Computed values

formula & system & functional & r(F–H) for the bond being broken [Å] & Mayer bond order of the breaking F–H bond & length of the forming Rh–F bond [Å] & Mayer bond order (MBO) of the Rh–F bond being formed & length of the forming Rh–H bond [Å] & Mayer bond order (MBO) of the Rh–H bond being formed \\
\hline
the transition state of the gas-phase oxidative addition Rh(C2H4)(acac) + HF → RhH(C2H4)(acac)F & singlet path; acac: acetylacetonate & ωB97X-D3(BJ) & 1.37 & 0.32 & 2.04 & 0.43 & 1.54 & 0.66 \\